Hf₅CN₄ (I4/m, #87) / DFT-PBE / E_form -1.62 eV per atom
CdZnSn₂O₆ (R3, #146), cadmium-site copper (Cu_Cd), substituted fraction x = 1/4 / DFT (LDA) / substitution energy E_sub 2.18 eV
perovskite magnesium metagermanate / SevenNet-0 (machine-learned potential) / Voigt–Reuss–Hill shear modulus 100.5 GPa / Hill-averaged Young's modulus 255.4 GPa / ν_H 0.271 / longitudinal sound velocity v_l (polycrystalline) 7.973 km s⁻¹ / S-wave velocity of the polycrystalline material 4.470 km s⁻¹ / Debye characteristic temperature from elastic data 697.7 K; vs experiment: MgGeO3 (ilmenite structure, R-3): longitudinal speed of sound 7.97 km/s (polycrystal), transverse speed of sound 4.21 km/s (polycrystal)
(100) RbAuS surface (Cmcm, #63), t_film = 16.5 Å / DFT-HSE06 / E_vac − E_VBM 4.85 eV
Al₂BP₃ (P3m1, #156) / MS2 / theoretical widest gap in the density of states around E_F 1.476 eV / theoretical E_gap (HOMO-LUMO) 1.476 eV
ScTaPb₂Ge₂ (C2, #5) / DFT-PBE (remark: doubtful: the cell and its end members may not have kept one structure) / ScTaGe₄–ScTaPb₄ mixing energy (F222 endmembers as reference) 90.50 meV per atom
(0001) hcp iron surface (P6₃/mmc, #194), t_film = 3.8 Å / DFT-PBE (remark: doubtful) / WF 5.06 eV; vs experiment: Fe (Im-3m): work function 4.81 eV
Ga₂C₃N₆ (R3̄c, #167) / PET-MAD-S 1.6 (machine-learned potential) / E_form -0.13 eV per atom
Na₆B₂Se₅S (P1, #1) / PET-OMat-S (machine-learned potential) / average volume per atom 24.0 Å³/atom
(010) VW surface (Cmmm, #65), t_film = 11.0 Å / DFT-PBEsol / near-Fermi-level density of states (DOS, window half-width ≈ 0.2 eV) 0.875 states/eV per atom
(112̄0) Mg₃ZnO₄ surface (R3̄m, #166), t_film = 6.0 Å / DFT-PBEsol / surface energy per unit area 2.05 J m-2
Ga₃V₃N₈ (Pm, #6), neutral hydrogen interstitial defect (Hᵢ), simulation box of 28 atoms / DFT-PBEsol / theoretical widest gap in the density of states around E_F 0.734 eV / theoretical E_gap (HOMO-LUMO) 0.000 eV